Calculated properties

| Crystal | Space group | Case | Theory | Result |
|---|---|---|---|---|
| Rh$_{4}$LaSr$_{2}$Sb$_{3}$ | No. 21 | - | MS1 | electronic density of states near the Fermi level (within about 0.4 eV) 0.618 states/eV per atom |
| (111) Sn$_{3}$Yb surface | No. 221 | 10.7 Å film | GGA-PBEsol | surface energy γ 0.60 J/m^2 |
| Na2CrO4 | I-42m | (100) surface, 5.5 Å film | HSE12s | computed minimum vertical band gap 4.962 eV |
| SnVS$_{4}$ | No. 31 | two-dimensional (2D) nanosheet, 1 layer | r²SCAN+rVV10 | net spin moment 0.17 Bohr magnetons per atom |